## rhombohedral S$_4$Sb$_2$Sr (space group R$\bar{3}$m, no. 166)
r2SCAN+rVV10 results
remark: or more
electron mass in the heaviest direction: 50 mₑ

## CuBeAlTe3 (space group I-42d)
DFT-r2SCAN results
net moment: 0.00 μB per atom

## cubic F$_6$GaK$_2$Li (space group Fm$\bar{3}$m, no. 225)
DFT-r2SCAN results
electronic permittivity: 2.10
lowest optical vibration: 104 cm⁻¹
highest vibration at Γ, with the longitudinal shift: 542 cm⁻¹
polar coupling factor 1/ε∞ − 1/ε0: 0.338

## orthorhombic CaO$_6$W$_2$ (space group Pmn2$_1$, no. 31)
DFT-r2SCAN results
density: 7.40 g/cm³
energy above competing phases: 70 meV/atom
cohesive energy: 6.44 eV/atom
states at Fermi level: 0.23 per eV per atom

## triclinic BaGeO$_3$ (space group P$\bar{1}$, no. 2)
r2SCAN+rVV10 results
energy of formation: -2.54 eV per atom

## rhombohedral Bi$_3$KO$_6$ (space group R3, no. 146)
DFT-r2SCAN results
electronic permittivity: 6.07
lowest optical vibration at Γ: 71 cm⁻¹
highest vibration at Γ, with the longitudinal shift: 613 cm⁻¹
mean frequency of the polar vibrations: 114 cm⁻¹

## orthorhombic I$_2$InLiTe (space group Pmmn, no. 59)
r2SCAN+rVV10 results
net moment: 0.00 μB per atom

## orthorhombic HoKO$_6$Ti$_2$ (space group Cmmm, no. 65)
DFT-HSE06 results
remark: 4f levels left out
theoretical least direct gap: 3.69 eV

## trigonal CMg$_2$Ti$_2$ (space group P$\bar{3}$m1, no. 164)
DFT-r2SCAN results
density: 3.11 g/cm³
energy above competing phases: 0 meV/atom
cohesive energy: 4.53 eV/atom
states at Fermi level: 0.46 per eV per atom

## LaRuSi3 (space group I4mm)
PBEsol, quasi-harmonic to first order results
mean linear thermal expansion at 300 K by PBEsol: 8.5 10⁻⁶/K
mean linear thermal expansion from 300 to 1000 K by PBEsol: 9.3 10⁻⁶/K
mean Grüneisen parameter at 300 K by PBEsol: 1.49
thermal pressure coefficient at 300 K by PBEsol: 3.15 MPa/K

## monoclinic Nb$_2$PdTe$_6$ (space group C2/m, no. 12)
r2SCAN+rVV10 results
volume: 27.3 Å³ per atom

## MgIn2O4 (space group Imma)
DFT-r2SCAN results
density: 6.02 g/cm³
energy above competing phases: 33 meV/atom
cohesive energy: 4.69 eV/atom